Calculated properties

Al$_{2}$B$_{3}$N$_{4}$P in #44
functional: LDA
electron effective mass m*: 0.51 m_0

In2Al4P5As in P3m1
functional: r2SCAN+D3(BJ)
electron effective mass m*: 0.34 m_0

TlK4CuO2S in P4/mmm
functional: LDA
electron effective mass m*: 0.41 m_0

NaTlSeS$_{2}$ in #9
functional: LDA
electron effective mass m*: 0.31 m_0

H$_{2}$As$_{2}$ZrO$_{6}$ in #164
functional: rVV10
electron effective mass m*: 0.65 m_0

K3PS3 in R3m
functional: r²SCAN
remark: doubtful
electron effective mass m*: 1.13 m_0

SnMg$_{3}$SeTe$_{3}$ in #25
functional: AM05
electron effective mass m*: 0.48 m_0

NaRhTe$_{2}$ in #166
functional: PBEsol
remark: doubtful: the gap is so narrow that the bands may be inverted
electron effective mass m*: 0.18 m_0